DFT results

According to DFT (PBEsol), chalcopyrite cadmium silicon arsenide ((100) in-plane biaxial strain of -2.25%) has a hole eff. mass (directional harmonic avg.) of 0.115 m0, an E(ε) − E(0) of 7.539 meV per atom and a mean in-plane stress (negative in compression) of -2.228 GPa. At the SevenNet-0 (machine-learned potential) level, Co4FeZr (F-43m, cubic) shows a bulk modulus of 198 GPa. According to r2SCAN-L, Zr3CP (Cmcm, orthorhombic) has a computed band gap of 0.00 eV. At the MACE-MPA-0 (machine-learned potential) level, Cu3TlSe2 (C2/m, monoclinic) shows a formation energy from the elements of -0.20 eV/atom. According to PET-OMAD-S+D3(BJ) (machine-learned potential), Cd3Mg3Se4Te2 (P3m1, trigonal) (remark: without LO-TO splitting) has a highest phonon wavenumber at q = 0 (without LO–TO splitting) of 320 1/cm. According to r2SCAN+D4, C8H6Se2 (P2_1/c, monoclinic) (with the lattice vectors of C8H6S2) has a computed minimum direct energy gap of 2.511 eV. At the DFT-LDA level, Cs2MoBr5I (I4mm) (on the lattice of Rb2MoBr5I) shows a magnetic moment per atom of 0.22 μ_B/atom. As measured, FeO (Fm-3m) has a Debye temperature of 493 K (298 K, from elastic constants). As measured, FeO (rock salt, Fm-3m) has a transverse speed of sound of 3.06 km/s (polycrystal). At the r2SCAN meta-GGA level, iron(II) oxide (I4/mmm, tetragonal) (remark: not the ground state) shows a S-wave velocity of the polycrystalline material of 3.392 km s⁻¹ and a Θ_D (elastic) of 527.3 K. According to MACE-MPA-0 (machine-learned potential), CoCu3Sn4 (P4/mmm) (remark: doubtful: it relaxed to a cell whose proportions differ from the given one's by over 8%; without LO-TO splitting) has a highest phonon wavenumber at q = 0 (without LO–TO splitting) of 148 1/cm. At the PET-OMAD-S (machine-learned potential) level, GaSc5P6 (P4/mmm, tetragonal) shows a G_H of 46.76 GPa, an E_VRH of 120.5 GPa, a single-crystal elastic constant C11 of 172.2 GPa, a single-crystal elastic constant C12 of 91.07 GPa, a single-crystal elastic constant C13 of 35.73 GPa and a single-crystal elastic constant C33 of 189.6 GPa. At the TASK level, Li2SrSiTe4 (P-42_1m, tetragonal) (remark: doubtful) shows a density of electronic states g(E) within roughly 0.4 eV on either side of the Fermi level of 0.362 states/eV per atom. According to r2SCAN meta-GGA, In3GaTe4 (Pmmm) (-2.4% uniaxial strain along [010]) has a first-shell Te bond distance (max.) of 3.128 Å and an average lateral strain of 0.622 %. At the rMS-RPBEl level, KNaSrCaI6 (R3) shows a hole eff. mass (directional harmonic avg.) of 1.023 m0. According to PET-MAD-S 1.6 (machine-learned potential), MgRaSbH (P3m1, trigonal) has a G_H of 18.08 GPa, an E_VRH of 46.18 GPa, a single-crystal elastic constant C11 of 69.23 GPa, a single-crystal elastic constant C12 of 25.68 GPa, a single-crystal elastic constant C13 of 22.46 GPa and a single-crystal elastic constant C33 of 41.63 GPa. At the MS2 level, Sr2OTe (P4/nmm) (at 8 GPa) shows an energy at which optical absorption first reaches 10 per micrometre of 3.217 eV, a reflectance R at λ = 589 nm of 18.77 %, a n at 589 nm of 2.529, an imaginary refractive index (589 nm) of 0.011, a n at 193 nm of 2.197 and an imaginary refractive index (193 nm) of 1.754. According to MS0, VNaCs2I6 (P-3m1, trigonal) (under +3% shear between [1-100] and [0001]) has a magnetic moment per atom of 0.20 μ_B/atom. According to PET-OMat-S+D3(BJ) (machine-learned potential), CsRb4I5 (Immm, orthorhombic) has a bulk modulus of 11 GPa. According to rVV10, Hf2Zr4FeSn2 (Amm2) (remark: doubtful: it includes the strain energy of another functional's geometry) has a formation energy from the elements of -0.30 eV/atom. According to HSE06+BSE, Ca2MoSeO8 (I-4) has a binding energy of the lowest zero-momentum exciton of 2.031 eV, a lowest bright exciton energy of 4.324 eV and a real part of the complex refractive index at 589 nm with excitonic effects of 1.978. At the DFT (PBEsol) level, GaKGeO4 (I-4, tetragonal) (-1% [110] uniaxial strain) shows a volume per atom of 16.3 Å³/atom. According to HSE06 hybrid DFT, InSiO3 (P-31m) (-3% uniaxial strain along [1-100]) has an average lateral strain of 0.925 %. At the HSE06 hybrid DFT level, Zn2Mg4Ba3Sb6 (P31m, trigonal) (-0.8% [11-20] uniaxial strain) shows a length of lattice vector c of 8.142 Å, a density ρ of 4.866 g/cm³, an average nearest-neighbor distance of 2.952 Å, a shortest bond length from Sb to its first coordination sphere of 2.802 Å, a first-shell Sb bond distance (max.) of 2.913 Å and an average lateral strain of 0.192 %. According to r2SCAN meta-GGA, SnCl2F (I4/mmm, tetragonal) (at a pressure of 4 GPa) (remark: doubtful) has a hole eff. mass (directional harmonic avg.) of 0.436 m0. According to mBEEF, Zr3Si (Pm-3m) has a volume per atom of 19.7 Å³/atom. At the r2SCAN+D3(BJ) level, xenon (Im-3m, cubic) shows an energy relative to the face-centred cubic (fcc) structure of 7.91 meV per atom. At the DFT (PBEsol) level, SnBa2OS3 (Immm, orthorhombic) shows a volume per atom of 23.7 Å³/atom. At the r2SCAN meta-GGA level, V2MgO5 (Cmcm, orthorhombic) shows a first-shell Mg bond distance (max.) of 2.278 Å. At the HSE06 hybrid DFT level, AlW4GeC2 (P-6m2, hexagonal) shows a volume per atom of 13.2 Å³/atom. According to r2SCAN meta-GGA, ZrScP2 (P4/mmm, tetragonal) has a volume per atom of 18.6 Å³/atom. According to PBEsol+SOC, Hf3FeIr2 (P4/mmm) has a highest spin magnetic moment among all atomic sites of 1.204 μB and a highest atom-resolved orbital moment m_L in absolute value of 0.044 μB. At the DFT (PBEsol) level, PbPt2Pu2 (P4/mbm, tetragonal) shows a single-crystal elastic constant C13 of 94.81 GPa, a single-crystal elastic constant C33 of 139.6 GPa, a single-crystal elastic constant C44 of 45.44 GPa, a highest spin magnetic moment among all atomic sites of 4.724 μB, a ν_H of 0.351 and a longitudinal acoustic velocity (polycrystalline average) of 3.133 km s⁻¹. At the r2SCAN meta-GGA level, Sn2Co2Ni (Pmma, orthorhombic) shows a density of electronic states g(E) within roughly 0.2 eV on either side of the Fermi level of 0.596 states/eV per atom, an electron spin polarization in an energy window around E_F of -19.04 % and a highest spin magnetic moment among all atomic sites of 0.882 μB.